DFT results

According to DFT-HSE06, Sc3GaS6 in Cmc21 has a calculated bandgap energy of 2.55 eV.
At the DFT-r2SCAN level, tetragonal Pd₄PtSb₂ in P4/mmm shows a formation energy from the elements of -0.36 eV per atom.
According to DFT-r2SCAN, FeRh2Ir9 in P4/mmm has a plasma energy ħω_p of 4.96 eV, an RMS Fermi velocity of 3.87 ×10⁵ m/s, a λ × ρ0 of 8.61 ×10⁻¹⁶ Ω m², a lowest plasma frequency ωp of 4.23 eV, a maximum Drude plasma frequency of 5.28 eV and a figure of merit ρλ along the optimal transport axis of 7.79 ×10⁻¹⁶ Ω m².
According to DFT-r2SCAN, tetragonal Ac₂Al₄Au₃Sn in P4̄m2 has an electric field gradient (EFG) Vzz at actinium nuclei of 13.6 ×10²¹ V/m², a η of the EFG at Ac of 0.85, an electric field gradient (EFG) Vzz at tin nuclei of -20.8 ×10²¹ V/m² and a η of the EFG at Sn of 0.00.
At the DFT-r2SCAN level, Y5Ru2Sn in I4/mcm shows a formation energy from the elements of -0.49 eV per atom.
At the r²SCAN+rVV10 shifted to the HSE06 gap level, monoclinic Cl₅LiNp in C2/c shows a threshold energy for direct absorption of 1 per micrometer of 3.51 eV, a calculated absorption onset energy minus bandgap of 0.33 eV, a threshold energy for direct absorption of 10 per micrometer of 4.67 eV, an α_dir(589 nm) of 0.00 per μm and an ideal solar cell efficiency for a 0.5 μm thick absorber with direct absorption only of 1.3 %.
At the r²SCAN+U level, monoclinic EuF₆LiV in C2/c shows a formation energy from the elements of -3.54 eV per atom.
At the DFT-r2SCAN level, tetragonal Cu₂ScY in P4/mmm shows a number of 4d electrons per yttrium atom in filled states of 2.4, an occupied Y 4d band center relative to the Fermi level of -2.16 eV, a number of 3d electrons per scandium atom in filled states of 1.8, an occupied Sc 3d band center relative to the Fermi level of -1.68 eV, a number of 3d electrons per copper atom in filled states of 9.7 and an occupied Cu 3d band center relative to the Fermi level of -3.24 eV.
At the r²SCAN shifted to the HSE06 gap level, orthorhombic calcium stannate in Pnma shows a threshold energy for direct absorption of 1 per micrometer of 4.41 eV, a calculated absorption onset energy minus bandgap of 0.22 eV, a threshold energy for direct absorption of 10 per micrometer of 4.88 eV, an α_dir(589 nm) of 0.00 per μm and an ideal solar cell efficiency for a 0.5 μm thick absorber with direct absorption only of 0.0 %.
At the DFT-r2SCAN level, AuGe(PO4)2 in C2/m shows an effective mass of electrons of 4.50 m0.
According to DFT-r2SCAN, ScZrP2 in R-3m (remark: metallic, and in good metals electrons carry most of the heat) has an electronic heat conductivity λe at room temperature by the Wiedemann–Franz–Lorenz law of 38 W/(m K), a Pugh's ratio B/G of 1.56, a longitudinal sound velocity of 7.13 km s⁻¹, a S-wave velocity VS of 4.19 km s⁻¹, an average sound velocity of 4.65 km s⁻¹, a TD of 522 K and a minimum lattice thermal conductivity of 1.2 W/(m K).
According to r²SCAN+SOC, monoclinic C₇H₉N₃O in P2₁/c has a valence-band spin splitting of 0.00 meV, a coefficient α of the SOC-induced valence-band spin splitting of 0.00 eV Å, a conduction-band spin splitting of 0.00 meV and a SOC-induced spin-splitting parameter α (conduction band) of 0.00 eV Å.
According to DFT-r2SCAN, TaNb14Au in P4/mmm (remark: metallic, and in good metals electrons carry most of the heat) has a Pugh's ratio B/G of 3.21, a longitudinal sound velocity of 5.15 km s⁻¹, a S-wave velocity VS of 2.41 km s⁻¹, an average sound velocity of 2.72 km s⁻¹, a TD of 309 K and a minimum lattice thermal conductivity of 0.81 W/(m K).
According to DFT-r2SCAN, rhombohedral Pd₄W in R3̄m has a Fermi-level DOS including spin-orbit effects of 1.02 per eV per atom.
At the r²SCAN+U level, triclinic AsFeHLiO₅ in P1̄ shows an antiferromagnetic-to-paramagnetic transition temperature of 86 K, a T_ord (mean field) of 182 K, a Weiss temperature θW of -202 K, a bandwidth of spin-wave excitations of 20 meV, a speed of the fastest magnons of 9.7 km s⁻¹ and a lowest magnon velocity of 2.3 km s⁻¹.
At the DFT-r2SCAN level, tetragonal Ag₄Ca₅Mg in P4/mmm shows a resistivity–mean free path product along the worst axis of 14.2 ×10⁻¹⁶ Ω m².
At the DFT-r2SCAN level, cubic GaPdRhTi in F4̄3m shows a formation energy from the elements of -0.76 eV per atom.
According to DFT-r2SCAN, rhombohedral Ga₄MgPd₂Sr in R3̄m has a λ at the reflectance dip of 470 nm and a dip reflectance of 40 %.
At the DFT-HSE06 level, monoclinic CdMgSe₂ in Pc shows a calculated bandgap energy of 2.21 eV.
At the DFT-r2SCAN level, hexagonal C₂Hf₄PS in P6̄m2 shows a Hf–C nearest-neighbor distance of 2.29 Å, a Hf–P nearest-neighbor distance of 2.63 Å and a Hf–S nearest-neighbor distance of 2.67 Å.
At the r²SCAN+U level, MgTi2O4 in P1 shows a formation energy from the elements of -3.07 eV per atom.
At the DFT-r2SCAN level, trigonal C₂In₃Y₉ in P3̄m1 shows a number of 4d electrons per yttrium atom in filled states of 2.0, an occupied Y 4d band center relative to the Fermi level of -1.97 eV, a number of 5s electrons per indium atom in filled states of 1.2, an occupied In 5s band center relative to the Fermi level of -5.76 eV, a number of 5p electrons per indium atom in filled states of 2.6 and an occupied In 5p band center relative to the Fermi level of -1.68 eV.
At the r²SCAN+U level, trigonal CaCl₆InNp in P3̄1c shows a number of 3p electrons per chlorine atom in filled states of 5.5 and a chlorine 3p band centre (filled states only, valence band top at zero) of -3.10 eV.
At the DFT-r2SCAN level, orthorhombic ScZn₂Zr in Cmcm shows a resistivity–mean free path product along the worst axis of 26.1 ×10⁻¹⁶ Ω m².
According to DFT-r2SCAN, tetragonal Mo₂Nb₃Pd in P4/mmm has an unscreened Drude ħω_p of 4.41 eV, a minimum unscreened plasma energy over polarizations of 4.29 eV, a lowest volume plasmon energy Ep of 11.51 eV, a plasmonic figure of merit −ε′/ε″ at 633 nm of 0.19, a solar absorptance of an opaque sample of 35 % and a visible light transmission (VLT) through a 10 nm film of 12 %.
According to DFT-r2SCAN, monoclinic Ir₂MgSc₈ in C2/m (remark: metallic, and in good metals electrons carry most of the heat) has a Pugh's ratio B/G of 2.10, a longitudinal sound velocity of 4.49 km s⁻¹, a S-wave velocity VS of 2.43 km s⁻¹, an average sound velocity of 2.71 km s⁻¹, a TD of 287 K and a minimum lattice thermal conductivity of 0.66 W/(m K).
According to r²SCAN+rVV10, orthorhombic F₅O₂Ru in Immm has a size of the O NMR quadrupolar coupling CQ of 7.82 MHz and a position of the highest-frequency peak in the oxygen NQR spectrum of 2.34 MHz.
At the DFT-r2SCAN level, hexagonal Ag₂La in P6/mmm shows an interband contribution to ε2 at 0.5 eV of 42, an interband contribution to ε2 at 0.75 eV of 43, an interband contribution to ε2 at 1 eV of 47, an interband contribution to ε2 at 1.25 eV of 43, an interband contribution to ε2 at 1.5 eV of 17 and an interband contribution to ε2 at 2 eV of 8.4.
According to DFT-r2SCAN, orthorhombic B₆Ta₃V₂ in Cmmm has a formation energy from the elements of -0.86 eV per atom.
According to DFT-r2SCAN, orthorhombic SnTa₅ in Cmmm has a shear modulus G of 74.3 GPa, an elastic modulus of 198 GPa, a Poisson coefficient of 0.33, a crystal density of 15.4 g/cm^3, an inverse volume compressibility of 193 GPa and a universal elastic anisotropy index of 1.0.
According to DFT-r2SCAN, MnFe2Co3Sn6 in P2/m has a formation energy from the elements of 0.04 eV per atom.
At the r²SCAN+SOC level, triclinic manganese(III) phosphate in P1̄ shows a magnetocrystalline anisotropy coefficient of 1.21 MJ/m³ and a MCA energy of 0.56 meV per magnetic atom.